Simulation summary

When I-42d MgGeAs2(110) on P-4m2 InGaP2(112) [zincblende (110)] is calculated with HSE06 (remark: not checked against measurements), the valence band lineup (MgGeAs2 measured from InGaP2) is 0.07 eV and the conduction band lineup (MgGeAs2 measured from InGaP2) is -0.20 eV.
When gallium fluoride (10-14) with a nickel(110) overlayer is calculated with r2SCAN+rVV10, the shortest nearest-neighbor distance across the interface is 1.89 angstrom and the dipole potential step across the interface is -3.63 eV.
When the single-layer zirconium triselenide/nickel ditelluride interface is calculated with r2SCAN+rVV10 with HSE06 band edges (remark: this method failed a lab check: a barrier's change between two contacts, against spectra), the φ_Bn is 0.469 eV and the φ_Bp is 0.755 eV.
We ran r2SCAN with hybrid band edges on a-BO0.91N0.39 on a gallium nitride substrate (remark: a learned potential made the glass) and found that its valence band lineup (GaN measured from BO0.91N0.39) is 0.451 eV.
When copper indium sulfide (101) with a hexagonal boron nitride (0001) overlayer is calculated with r2SCAN+rVV10, the work per unit area to separate the interface into two free surfaces is 0.24 J/m², the shortest nearest-neighbor distance across the interface is 3.03 angstrom and the dipole potential step across the interface is -0.23 eV.
We ran r2SCAN+rVV10 on magnesium tantalate (101) with an iron carbide (010) overlayer and found that its shortest nearest-neighbor distance across the interface is 1.94 angstrom and its dipole potential step across the interface is 0.58 eV.
When crystalline TaZrN2 on an a-HfSiO4 substrate, interfacial oxygen 4.5 nm⁻² is calculated with r2SCAN (remark: a learned potential made the glass), the vacuum WF of the gate electrode with the dielectric removed is 5.001 eV.
We ran r2SCAN+rVV10 on Bi(0001) on PbWO4(001) (scheelite structure) and found that its interface distance d_int is 2.65 angstrom.
We ran r2SCAN+rVV10 on RbO(001) with a Ta2Se3(10-1) overlayer (remark: this method failed a lab check: work of separation) and found that its work per unit area to separate the interface into two free surfaces is 0.46 J/m².
We ran HSE06+SOC on the Cd0.3125Hg0.6875Se–Cd0.1875Zn0.8125Te heterointerface, coherently strained to (001)-oriented Cd0.3125Hg0.6875Se and found that its conduction band lineup (Cd0.1875Zn0.8125Te measured from Cd0.3125Hg0.6875Se) is 1.917 eV, its valence band lineup (Cd0.3125Hg0.6875Se measured from Cd0.1875Zn0.8125Te) is -0.327 eV, its computed band gap E_g of Cd0.3125Hg0.6875Se is 0.199 eV and its computed band gap E_g of Cd0.1875Zn0.8125Te is 1.789 eV.
We ran r2SCAN with HSE06 band edges on pentatitanium trisilicide/silicon(110), with segregated Ge (remark: this method failed its lab check) and found that its φ_Bn is 0.31 eV and its φ_Bp is 0.81 eV.
We ran r2SCAN on cobalt disilicide/diamond(110) and found that its γ_int is 4.23 J/m².
We ran r2SCAN on AuCu/germanium(001) and found that its γ_int is 0.71 J/m².
When Cd0.0625Mg0.9375S/Al0.1875Ga0.8125P0.5Sb0.5 on Ge(110) is calculated with HSE06+SOC (remark: this method failed a lab check: barrier for electrons), the conduction band lineup (Al0.1875Ga0.8125P0.5Sb0.5 measured from Cd0.0625Mg0.9375S) is -0.277 eV.
When VIr3/diamond(001) is calculated with r2SCAN with HSE06 band edges (remark: this method failed its lab check), the φ_Bn is 4.06 eV and the φ_Bp is 1.23 eV.
When Os on InGaP2(110) is calculated with r2SCAN, the γ_int is 1.69 J/m².
When the Ca0.5Ba0.5GeO3–sodium niobate heterointerface, coherently strained to (001)-oriented Ca0.5Ba0.5GeO3 is calculated with a dielectric-dependent hybrid+SOC (remark: this method failed a lab check: barrier for electrons), the conduction band lineup (NaNbO3 measured from Ca0.5Ba0.5GeO3) is 0.964 eV.
When iron tetraboride/diamond(110) is calculated with r2SCAN, the γ_int is 3.86 J/m².
We ran r2SCAN with HSE06 band edges on niobium-tin/silicon(110) (remark: this method failed its lab check) and found that its φ_Bn is 0.25 eV and its φ_Bp is 0.87 eV.
We ran r2SCAN+rVV10 with HSE06 band edges on the t-HfO2(100)/silver orthosilicate (111) heterointerface and found that its valence band lineup (HfO2 measured from Ag4SiO4) is -1.86 eV and its conduction band lineup (HfO2 measured from Ag4SiO4) is 2.65 eV.
When P6/mmm LaCu2(0001) on R-3c Al2O3(0001) is calculated with r2SCAN+rVV10 with HSE06 band edges (remark: this method failed a lab check: a barrier's change between two metals on one substrate), the φ_Bn is 2.56 eV and the φ_Bp is 5.64 eV.
We ran HSE06+SOC on the indium phosphide–In0.3125Al0.1875Ga0.5As heterointerface, coherently strained to (110)-oriented InP and found that its conduction band lineup (In0.3125Al0.1875Ga0.5As measured from InP) is -0.092 eV, its valence band lineup (InP measured from In0.3125Al0.1875Ga0.5As) is -0.401 eV, its computed band gap E_g of InP is 1.384 eV and its computed band gap E_g of In0.3125Al0.1875Ga0.5As is 0.891 eV.
We ran r2SCAN with HSE06 band edges on largely disordered HfZn on an a-HfO2 substrate (remark: a learned potential made the glass; doubtful) and found that its φ_Bp is 4.367 eV.
When Ru3Al on an a-Al2O3 substrate is calculated with r2SCAN (remark: a learned potential made the glass), the vacuum WF of the gate electrode with the dielectric removed is 4.410 eV and the unrelaxed work of separation is 1.834 J/m².
We ran r2SCAN+rVV10 on potassium chloride (100) with a calcium hydride iodide (001) overlayer and found that its work per unit area to separate the interface into two free surfaces is 0.16 J/m², its shortest nearest-neighbor distance across the interface is 3.65 angstrom and its dipole potential step across the interface is 0.21 eV.
When the Ga0.5Al0.5N–Ga0.375Al0.625N heterointerface, coherently strained to (0001)-oriented AlN is calculated with HSE06+SOC (remark: this method failed a lab check: barrier for holes), the valence band lineup (Ga0.5Al0.5N measured from Ga0.375Al0.625N) is 0.155 eV.
We ran r2SCAN+rVV10 with HSE06 band edges on the gadolinium titanate (100)/strontium oxide (100) heterointerface (remark: 4f levels left out) and found that its valence band lineup (Gd2Ti2O7 measured from SrO) is -0.68 eV and its conduction band lineup (Gd2Ti2O7 measured from SrO) is -0.96 eV.
When ScNi/diamond(001) is calculated with r2SCAN, the γ_int is 2.67 J/m².
We ran r2SCAN+rVV10 with HSE06 band edges on boron carbide (010) contacted by CuAl(10-1) (remark: this method failed a lab check: a barrier's change between two metals on one substrate) and found that its φ_Bn is 1.96 eV and its φ_Bp is 1.83 eV.
We ran HSE06+SOC on the Al0.875In0.125As–aluminum arsenide heterointerface, coherently strained to (001)-oriented GaAs and found that its conduction band lineup (AlAs measured from Al0.875In0.125As) is -0.037 eV, its valence band lineup (Al0.875In0.125As measured from AlAs) is 0.139 eV, its computed band gap E_g of Al0.875In0.125As is 1.869 eV and its computed band gap E_g of AlAs is 1.971 eV.
When magnesium silicon arsenide (001) contacted by ScRh3(100) is calculated with r2SCAN+rVV10 with HSE06 band edges (remark: this method failed a lab check: a barrier's change between two metals on one substrate), the φ_Bn is 0.86 eV and the φ_Bp is 0.90 eV.
When crystalline PdZn on an a-HfSiO4 substrate is calculated with r2SCAN (remark: a learned potential made the glass), the vacuum WF of the gate electrode with the dielectric removed is 4.698 eV and the unrelaxed work of separation is 0.507 J/m².